DFT results

* CsNaGeAs₂ (#46): PBE energy of formation -0.3 eV/atom
* Sn₂CGe (#160): PET-MAD-S 1.6 (machine-learned potential) (remark: without LO-TO splitting) top optical phonon 556 cm-1
* ordered Ge₀.₁Si₀.₉ (#119), -1.6% uniaxial strain along [100]: PBEsol energy relative to the unstrained cell 2.629 meV/atom, uniaxial stress, positive in tension -2.588 GPa
* B2 NiMn: PBE density of states within about 0.2 eV of the Fermi level 0.744 states/eV per atom, mean Fermi velocity 3.611 10⁵ m/s, spin polarisation near the Fermi level -58.36 %, largest spin moment on one atom 3.463 μB
* ordered Sn₀.₂₅Ge₀.₆₂₅Si₀.₁₂₅ (#121): LDA volume 24 Å³/atom
* chalcopyrite MgSiN2 (I-42d), at 5 GPa: LAK volume 10 Å³/atom
* InGaPSb (P3m1), +1.2% biaxial strain in the (0001) plane: LDA volume 27 Å³/atom
* PtNiSi₂ (#31), +3% biaxial strain in the (010) plane: PBEsol longest distance from Si to its first shell of neighbours 2.792 Å, strain normal to the (010) plane -2.690 %